DFT results

We ran harmonic transition-state theory on optB88-vdW//rev-vdW-DF2 on HBr* → Br* + H* on Br-precovered Mo(110) (3.6 Br atoms/nm²) (1.12 nm² cell) (remark: the same calculation in rev-vdW-DF2 missed its lab check on clean surfaces' barriers; any barrier to entering the layer is left out; the saddle is mainly another motion than the bond's breaking) and found that its log10 of the reaction probability per collision from the gas (300 °C, if the layer doesn't block it) is 0.0.
When the reaction HCOOH* → CHOH* + O* on Ru(0001) precovered with 1.3 PhEt per nm² (1.59 nm² cell, PhEt: ethylbenzene) is calculated with harmonic transition-state theory on optB88-vdW//rev-vdW-DF2 (remark: the same calculation in rev-vdW-DF2 missed its lab check on clean surfaces' barriers; any barrier to entering the layer is left out), the log10 of the reaction probability per collision from the gas (300 °C, if the layer doesn't block it) is -2.5.
We ran harmonic transition-state theory on optB88-vdW//rev-vdW-DF2 on the reaction NH3* → NH2* + H* on Ir(111) precovered with 1.9 acac per nm² (1.61 nm² cell, acac: acetylacetonate) (remark: the same calculation in rev-vdW-DF2 missed its lab check on clean surfaces' barriers; any barrier to entering the layer is left out) and found that its log10 of the reaction probability per collision from the gas (300 °C, if the layer doesn't block it) is -2.0.
We ran harmonic transition-state theory on r2SCAN+rVV10//rev-vdW-DF2 on the surface reaction H2O_ads → OH_ads + H_ads on Rh(111) with 7.9 × 10¹⁴ cm⁻² of preadsorbed O (1.01 nm² cell) (remark: the same calculation in rev-vdW-DF2 missed its lab check on clean surfaces' barriers; the barrier may be too high, as the path starts above the reactants' lowest state; the layer rearranges into a higher form than its reference, and a lower one may exist; the search may have missed a lower arrangement of the layer; the slab's lower magnetic state isn't used) and found that its log10 of the reaction probability per collision from the gas (300 °C, if the layer doesn't block it) is -15.7.
When the reaction AlH(CH3)2* → Al(CH3)2* + H* on Al-terminated θ-CuAl2(001) precovered with 2.2 acac per nm² (1.83 nm² cell, acac: acetylacetonate) is calculated with harmonic transition-state theory on rev-vdW-DF2 (remark: this method missed its lab check on clean surfaces' barriers; the layer has a lower arrangement that the search missed; the surface itself rearranges; counts from the reactant's rearranged layer), the log10 of the reaction probability per collision from the gas (300 °C, if the layer doesn't block it) is 0.0.
When the reaction Si2H6* → 2 SiH3* on Si-terminated tetragonal MoSi2(112) precovered with 7.3 O per nm² (1.24 nm² cell) is calculated with harmonic transition-state theory on RPBE//rev-vdW-DF2 (remark: the layer has a lower arrangement that the search missed; the surface itself rearranges; counts from the reactant's rearranged layer; may include a further rebuilding of the surface; any barrier to entering the layer is left out; DFT didn't follow the whole path), the log10 of the reaction probability per collision from the gas (300 °C, if the layer doesn't block it) is -10.7.
When the reaction HCl* → Cl* + H* on Si-terminated CoSi2(111) precovered with 2.0 Co(Cp) per nm² (1.49 nm² cell) is calculated with harmonic transition-state theory on r2SCAN+rVV10//rev-vdW-DF2 (remark: the same calculation in rev-vdW-DF2 missed its lab check on clean surfaces' barriers; the barrier may be too low, as DFT didn't follow the whole path; any barrier to entering the layer is left out), the log10 of the reaction probability per collision from the gas (300 °C, if the layer doesn't block it) is 0.0.